Pd2Ni2SiGe3 in Pm was studied in MACE-MPA-0 (machine-learned potential), where its lowest optical phonon at the zone centre (negative if imaginary) equals 93.51 cm⁻¹. Within PBEsol, K2GaBO4 in F-43m (at 5 GPa) is found to have a lowest optical phonon at the zone centre (negative if imaginary) of -240.1 cm⁻¹. ordered Sb2Se1.5Te1.5 in No. 10 was studied in PET-OMAD-S+D3(BJ) (machine-learned potential), where its lowest optical phonon at the zone centre (negative if imaginary) equals 48.32 cm⁻¹. Within r2SCAN, Sc5GaN6 in P4/mmm (on the lattice of Sc5InN6) is found to have a lowest optical phonon at the zone centre (negative if imaginary) of -134.1 cm⁻¹. Within MACE-MPA-0 (machine-learned potential), Au3Mn2Ni3 in No. 115 is found to have a lowest optical phonon at the zone centre (negative if imaginary) of 71.20 cm⁻¹. Sn3C2Ge in Cm was studied in PET-OMat-S (machine-learned potential), where its lowest optical phonon at the zone centre (negative if imaginary) equals 40.46 cm⁻¹. Within PBEsol, α-PbO2-type SnO2 in Pbcn is found to have a lowest optical phonon at the zone centre (negative if imaginary) of 135.7 cm⁻¹. Within rVV10, SnPBr in P3m1 (at 0.5 GPa) is found to have a lowest optical phonon at the zone centre (negative if imaginary) of 36.10 cm⁻¹.